Formula & Space group & Method & Cell volume per atom [Å³ per atom] \\
\hline
Hf$_3$Au$_2$N$_2$ & P3m1, #156 & DFT-r2SCAN & 15.1 \\